Ac₂BaI₈ [C2/m, monoclinic] by r2SCAN+rVV10 -> avg. Bader charge (Ba) 1.50 e, avg. Bader charge (Ac) 2.05 e, avg. Bader charge (I) -0.70 e
Sc3Ru2Si3 [Cmcm] by DFT (r2SCAN) -> avg. Bader charge (Sc) 1.58 e, avg. Bader charge (Ru) -1.49 e, avg. Bader charge (Si) -0.58 e
SrBaGe [P4/nmm, tetragonal] by DFT (r2SCAN) -> avg. Bader charge (Ba) 1.14 e, avg. Bader charge (Sr) 1.22 e, avg. Bader charge (Ge) -2.36 e
TiScSi [P6̄2m, hexagonal] by DFT (r2SCAN) -> avg. Bader charge (Sc) 1.45 e, avg. Bader charge (Ti) 0.90 e, avg. Bader charge (Si) -2.35 e
Zn₃Ba [P6₃/mmc, hexagonal] by DFT (r2SCAN) -> avg. Bader charge (Ba) 1.23 e, avg. Bader charge (Zn) -0.41 e
pavonite (Bi₃AgS₅) by DFT (r2SCAN) -> avg. Bader charge (Ag) 0.49 e, avg. Bader charge (Bi) 1.35 e, avg. Bader charge (S) -0.91 e
IrLa₈As₃Te₄ [R3̄m, rhombohedral] by r2SCAN+rVV10 -> avg. Bader charge (La) 1.58 e, avg. Bader charge (Ir) -2.13 e, avg. Bader charge (As) -1.76 e, avg. Bader charge (Te) -1.32 e
Pt₂LiNa₂O₆ [C2/m, monoclinic] by DFT (r2SCAN) -> avg. Bader charge (Na) 0.88 e, avg. Bader charge (Li) 0.90 e, avg. Bader charge (Pt) 1.66 e, avg. Bader charge (O) -1.00 e
La2Zn5Si3 [P4mm] by DFT (r2SCAN) -> avg. Bader charge (La) 1.47 e, avg. Bader charge (Zn) -0.12 e, avg. Bader charge (Si) -0.79 e
BaCaAl [I4mm] by DFT (r2SCAN) -> avg. Bader charge (Ba) 0.84 e, avg. Bader charge (Ca) 0.99 e, avg. Bader charge (Al) -1.83 e
GaCu₂S₃ [Imm2, orthorhombic] by DFT (r2SCAN) -> avg. Bader charge (Cu) 0.61 e, avg. Bader charge (Ga) 1.28 e, avg. Bader charge (S) -0.84 e
GaKSiO₄ [P31c, trigonal] by DFT (r2SCAN) -> avg. Bader charge (K) 0.88 e, avg. Bader charge (Ga) 2.01 e, avg. Bader charge (Si) 3.33 e, avg. Bader charge (O) -1.55 e
CuNiLaGe₂ [P4/nmm, tetragonal] by DFT (r2SCAN) -> avg. Bader charge (La) 1.54 e, avg. Bader charge (Ni) -0.48 e, avg. Bader charge (Cu) -0.19 e, avg. Bader charge (Ge) -0.43 e
La2Ir3PdSb4 [P-4m2] by DFT (r2SCAN) -> avg. Bader charge (La) 1.62 e, avg. Bader charge (Ir) -1.23 e, avg. Bader charge (Pd) -0.56 e, avg. Bader charge (Sb) 0.25 e
InCo₅Mg₂B₂ [P4/mbm, tetragonal] by DFT (r2SCAN) -> avg. Bader charge (Mg) 1.62 e, avg. Bader charge (Co) -0.45 e, avg. Bader charge (In) 0.00 e, avg. Bader charge (B) -0.50 e
PdSn [Pnma] by DFT (r2SCAN) -> avg. Bader charge (Pd) -0.59 e, avg. Bader charge (Sn) 0.59 e
AgPt₂Pd [P4/mmm, tetragonal] by DFT (r2SCAN) -> avg. Bader charge (Pd) 0.10 e, avg. Bader charge (Pt) -0.20 e, avg. Bader charge (Ag) 0.29 e
InPtMg₃ [C2/m, monoclinic] by DFT (r2SCAN) -> avg. Bader charge (Mg) 1.49 e, avg. Bader charge (Pt) -2.90 e, avg. Bader charge (In) -1.58 e
Sc5CoBi2 [Pbam] by DFT (r2SCAN) -> avg. Bader charge (Sc) 1.35 e, avg. Bader charge (Co) -2.89 e, avg. Bader charge (Bi) -1.94 e
AuPd₉Zr₂ [P4/mmm, tetragonal] by DFT (r2SCAN) -> avg. Bader charge (Zr) 1.82 e, avg. Bader charge (Pd) -0.38 e, avg. Bader charge (Au) -0.23 e
ScNi4Ga2Al [R-3m] by DFT (r2SCAN) -> avg. Bader charge (Sc) 1.51 e, avg. Bader charge (Ni) -0.86 e, avg. Bader charge (Ga) 0.04 e, avg. Bader charge (Al) 1.83 e
C₁₈H₂₄Br₄I₂S₈ [C2/m, monoclinic] by r2SCAN+rVV10 -> avg. Bader charge (C) -0.13 e, avg. Bader charge (H) 0.03 e, avg. Bader charge (S) 0.39 e, avg. Bader charge (I) 0.15 e, avg. Bader charge (Br) -0.44 e
La2RhPd3Sb4 [P-4m2] by DFT (r2SCAN) -> avg. Bader charge (La) 1.61 e, avg. Bader charge (Rh) -0.76 e, avg. Bader charge (Pd) -0.74 e, avg. Bader charge (Sb) -0.06 e
In₂MgS₄ [P1̄, triclinic] by r2SCAN+rVV10 -> avg. Bader charge (Mg) 1.69 e, avg. Bader charge (In) 1.37 e, avg. Bader charge (S) -1.11 e